Crystal, Symmetry, Method, Enthalpy of formation [eV/atom]
BaNi, Cmcm, r2SCAN, 0.08
TiTaMn2, Fm-3m, r2SCAN, -0.13
orthorhombic PdSb2 (palladium diantimonide), #58, r²SCAN+rVV10, -0.35
trigonal Ta3N2 (tantalum nitride), #157, r2SCAN, -1.11